DFT results

Formula  Space group  System  Method  Remark  Result
tetragonal Rb2Cu2TiS4  P4_2/mcm  In incorporated on the Ti sublattice, substitution level 1/4  PBEsol  doubtful  net μ_spin per cell 0.405 Bohr magnetons; maximum site-projected spin moment 0.044 Bohr magnetons
In5AlN5As  P3m1  Ge substituting for Al, 1 in 4  PBEsol  doubtful: the moment doesn't fit the electron count, so bands are partly filled on this k-mesh  net μ_spin per cell 0.556 Bohr magnetons; maximum site-projected spin moment 0.071 Bohr magnetons
pyrochlore La2Sn2O7  -  Ta incorporated on the La sublattice, substitution level 1/8  rev-vdW-DF2  doubtful: the moment doesn't fit the electron count, so bands are partly filled on this k-mesh  net μ_spin per cell 1.75 Bohr magnetons; maximum site-projected spin moment 0.677 Bohr magnetons
tetragonal LaVO4  I41/amd  Gd substituting for V, 1 in 6  mBEEF  -  net μ_spin per cell 7 Bohr magnetons; maximum site-projected spin moment 6.643 Bohr magnetons
monoclinic MgCd2Te3  Cm  neutral Cd vacancy (site 1 of 4), 36 atoms/cell  PBEsol  doubtful  net μ_spin per cell 0.228 Bohr magnetons; maximum site-projected spin moment 0.031 Bohr magnetons
orthorhombic NiSO4  Cmcm  neutral Ni self-interstitial, 36 atoms/cell  r2SCAN+rVV10  not the ground state  net μ_spin per cell 12 Bohr magnetons; maximum site-projected spin moment 1.598 Bohr magnetons
trigonal SrMnTeO6  P312  neutral O self-interstitial, 27 atoms/cell  mTASK  -  net μ_spin per cell 9 Bohr magnetons; maximum site-projected spin moment 3.218 Bohr magnetons
monoclinic YSeO3F  P2_1/c  H incorporated on the O sublattice (3-fold site), substitution level 1/12  TASK  -  net μ_spin per cell 1 Bohr magnetons; maximum site-projected spin moment 0.417 Bohr magnetons
orthorhombic Mg3ZnSn2O8  Imm2  neutral Zn antisite on the Sn site, 28 atoms/cell  LDA  -  net μ_spin per cell 1.974 Bohr magnetons; maximum site-projected spin moment 0.282 Bohr magnetons
tetragonal VW4O12  I4/mmm  neutral vanadium self-interstitial, 34 atoms/cell  HSEsol  -  net μ_spin per cell 5.852 Bohr magnetons; maximum site-projected spin moment 2.402 Bohr magnetons
WVS2Se2  P3m1  neutral S-on-W antisite (next to 6 Se), 36-atom cell  HSE06+D3(BJ)  -  net μ_spin per cell 6.254 Bohr magnetons; maximum site-projected spin moment 1.163 Bohr magnetons
trigonal Ba3MnSb2O6  P-3  K incorporated on the Ba sublattice (9-fold site), substitution level 1/9  HSE06  -  net μ_spin per cell 14.69 Bohr magnetons; maximum site-projected spin moment 4.370 Bohr magnetons
trigonal Co3CuAu5In6  P31m  dopant pair: middle  HISS  doubtful  net μ_spin per cell 12.11 Bohr magnetons
monoclinic SiSSe  C2/m  As incorporated on the S sublattice, 25% As substitution  r2SCAN+rVV10  -  net μ_spin per cell 1 Bohr magnetons; maximum site-projected spin moment 0.356 Bohr magnetons
LaFeAl2O6  R3  neutral Al vacancy (site 1 of 2), 40-atom cell  TASK  not the ground state  net μ_spin per cell 17 Bohr magnetons; maximum site-projected spin moment 4.038 Bohr magnetons
monoclinic Zn5S2Se3  Cm  Cu incorporated on the Zn sublattice (site 3 of 3), substitution level 1/15  PBEsol  doubtful  net μ_spin per cell 0.194 Bohr magnetons; maximum site-projected spin moment 0.049 Bohr magnetons
monoclinic ZrO2  -  Ru incorporated on the Zr sublattice, 25% Ru substitution  PBEsol  -  net μ_spin per cell 2 Bohr magnetons; maximum site-projected spin moment 1.170 Bohr magnetons
tetragonal MnAu4Al2  I4/mmm  neutral Mn vacancy, 28 atoms/cell  N12  doubtful  net μ_spin per cell 3.357 Bohr magnetons
tetragonal Cs2AuMnBr6  I4/mmm  neutral Au antisite on the Cs site, 30 atoms/cell  LDA  -  net μ_spin per cell 11.99 Bohr magnetons; maximum site-projected spin moment 3.784 Bohr magnetons
monoclinic YSc3In2N6  C2  neutral Sc vacancy (site 2 of 3), 36 atoms/cell  mBEEF  -  net μ_spin per cell 3.001 Bohr magnetons; maximum site-projected spin moment 0.385 Bohr magnetons
trigonal VSn4S3Se7  P3m1  In incorporated on the Sn sublattice (site 2 of 4), substitution level 1/12  HISS  doubtful: the cells may differ in a second way, such as a distortion that only some of them made, so their differences needn't come from the stated change  net μ_spin per cell 3.987 Bohr magnetons
monoclinic BiIn3Se6  P2_1/m  Pb incorporated on the In sublattice (site 2 of 3), substitution level 1/12  BEEF-vdW  doubtful  net μ_spin per cell 0.334 Bohr magnetons; maximum site-projected spin moment 0.043 Bohr magnetons
In2Ga2Al3Sb7  P1  neutral In vacancy (site 1 of 2), 28-atom cell  HSE03  doubtful  net μ_spin per cell 0.500 Bohr magnetons; maximum site-projected spin moment 0.163 Bohr magnetons
rhombohedral K2SnTeO6  R3  neutral K vacancy (site 2 of 2), 40 atoms/cell  r2SCAN  -  net μ_spin per cell 1 Bohr magnetons; maximum site-projected spin moment 0.068 Bohr magnetons